heavily doped InGaZnO4 (R3m) in which 1.4×10²¹ vanadium atoms per cm³ replace 11.1% of the indium atoms, layered Ga/Zn ordering, periodically repeated neutral impurities of Cs symmetry, r2SCAN lattice of the pure host crystal, spin-orbit coupling not included
functional: r²SCAN
remark: not checked against measurements; another form is close in energy, and other methods may prefer it; the relaxation didn't fully converge
⟨E⟩ − E_VBM of the lowest majority-spin V d conduction-band level: 2.53 eV
minimum energy of the lowest spin-majority V d level in the CB, measured from the valence band maximum: 2.50 eV
top of the lowest spin-majority V d-derived band in the CB, measured from the VBM: 2.54 eV
lowest majority-spin V d-level occupancy in the CB: 0.0 %
share on V of the lowest majority-spin V d level in the conduction band: 86 %

P42/mnm phase of SnO2 containing 1.1×10²¹ vanadium atoms per cm³ in place of 4.17% of its tin atoms, without spin-orbit coupling, periodic arrangement of neutral dopant atoms, undoped bulk r2SCAN cell dimensions
functional: LAK on r2SCAN geometries
remark: not checked against measurements
⟨E⟩ − E_VBM of the lowest majority-spin V d conduction-band level: 2.39 eV
minimum energy of the lowest spin-majority V d level in the CB, measured from the valence band maximum: 2.25 eV
top of the lowest spin-majority V d-derived band in the CB, measured from the VBM: 2.51 eV
lowest majority-spin V d-level occupancy in the CB: 0.0 %
share on V of the lowest majority-spin V d level in the conduction band: 83 %

3C-SiC (F-43m) with V on 1.56% of the Si sites (7.6×10²⁰ cm⁻³), periodic array of neutral dopants, at the undoped r2SCAN lattice, site symmetry -42m, no spin-orbit coupling
functional: r²SCAN
remark: not checked against measurements; another form is close in energy, and other methods may prefer it
⟨E⟩ − E_VBM of the lowest majority-spin V d conduction-band level: 1.86 eV
minimum energy of the lowest spin-majority V d level in the CB, measured from the valence band maximum: 1.79 eV
top of the lowest spin-majority V d-derived band in the CB, measured from the VBM: 1.90 eV
lowest majority-spin V d-level occupancy in the CB: 0.0 %
share on V of the lowest majority-spin V d level in the conduction band: 84 %